Calculated properties

crystal, space group, functional, remark, energy relative to the composition-weighted average of BaIn2Te4 and BaIn2Se4 in their I422 forms [meV/atom]
monoclinic BaIn2Te3Se, C2, rev-vdW-DF2, doubtful: it includes the strain energy of another functional's geometry, 11.06